Task: estimate the r²SCAN result for WPtCu (space group P4/nmm) (-1% biaxial strain in the (110) plane).
Answer: unit-cell parameter a 2.754 angstrom, lattice parameter c 11.13 angstrom, calculated density 17.41 g/cm³, mean NN distance 2.601 angstrom, shortest W nearest-neighbour distance 2.709 angstrom and longest W–X distance (X = first-shell neighbor) 2.927 angstrom

Q: What does r²SCAN give for Ga4PAsSb2 (space group R3m)?
A: The unit-cell parameter a is 4.138 angstrom, the lattice parameter c is 40.63 angstrom, the calculated density is 5.194 g/cm³, the mean NN distance is 2.473 angstrom, the shortest Sb nearest-neighbour distance is 2.581 angstrom and the longest Sb–X distance (X = first-shell neighbor) is 2.653 angstrom.

Task: estimate the LAK result for Pd2NiSn (space group Fm-3m) (on the lattice of Pd2AgSn).
Answer: net magnetic moment μ 0.21 μ_B/atom

Task: estimate the r²SCAN result for KTaO3 (space group Cmmm).
Answer: calculated density 6.660 g/cm³, mean NN distance 2.133 angstrom, unit-cell parameter a 5.832 angstrom, unit-cell parameter b 11.63 angstrom, lattice parameter c 3.943 angstrom and minimum nearest-neighbour distance for Ta 1.973 angstrom
Experiment gives KTaO3 (cubic perovskite, Pm-3m) a density of 7.012 g/cm³.